Computed values

According to DFT (r2SCAN), IrSi (Pnma, no. 62) (MnP prototype, b < a < c setting, [010] tensile loading, other stresses relaxed to zero) (remark: past the first instability in r2SCAN) has a true stress σ at a tensile strain of 17.5% of 15.4 GPa, a true stress σ at a tensile strain of 20% of 19.1 GPa, a true stress σ at a tensile strain of 22.5% of 22.3 GPa, a true stress σ at a tensile strain of 25% of 24.1 GPa, a true stress σ at a tensile strain of 26.1% of 24.2 GPa and a true stress σ at a tensile strain of 27.5% of 23.9 GPa.
At the DFT (PBEsol) level, Ag₃Sn (Pmmn, no. 59) (D0a, cell axes b < c < a, [001] uniaxial tensile loading, transverse and shear stresses relaxed) (remark: past the first instability in r2SCAN) shows a true stress σ at a tensile strain of 17.5% of 5.60 GPa, a true stress σ at a tensile strain of 18.6% of 5.64 GPa, a true stress σ at a tensile strain of 20% of 5.61 GPa, a true stress σ at a tensile strain of 22.5% of 5.51 GPa, a true stress σ at a tensile strain of 25% of 5.51 GPa and a true stress σ at a tensile strain of 27.5% of 5.49 GPa.
According to DFT (r2SCAN), CuPd (Pm3̄m, no. 221) (under uniaxial tension along [111], all other stress components relaxed) has a true stress σ at a tensile strain of 1% of 2.27 GPa, a true stress σ at a tensile strain of 2.5% of 5.22 GPa, a true stress σ at a tensile strain of 5% of 9.17 GPa and a true stress σ at a tensile strain of 7.5% of 12.1 GPa.
According to DFT (PBEsol), an ordered substitutional alloy with Ti occupying 1/16 of the Mo sites in Mo (Im3̄m, no. 229) (Mo₁₅Ti cell in Pm-3m, no net charge, uniaxial-stress tension in [100], other stress components zero) has a true stress σ at a tensile strain of 1% of 3.67 GPa, a true stress σ at a tensile strain of 2.5% of 8.86 GPa, a true stress σ at a tensile strain of 5% of 16.7 GPa, a true stress σ at a tensile strain of 7.5% of 23.2 GPa, a true stress σ at a tensile strain of 10% of 27.8 GPa and a true stress σ at a tensile strain of 12.5% of 30.1 GPa.